Compound  Space group  Case  Theory  Remark  Result
single interstitial Na atom in a-GeSe  -  charge +1, Fermi level at mid-gap, mean over cells' lowest sites  r2SCAN+rVV10 on r2SCAN geometries  not checked against measurements; a learned potential made the glass  solution energy with respect to elemental bulk Na -1.88 eV; incorporation energy relative to an isolated Na atom -3.01 eV
cubic TiC  Fm-3m, no. 225  substitutional Sc impurity at the Ti site (Sc_Ti)  PBEsol on r2SCAN geometries  not checked against measurements  Sc impurity formation energy, referenced to bulk Sc and bulk Ti 1.36 eV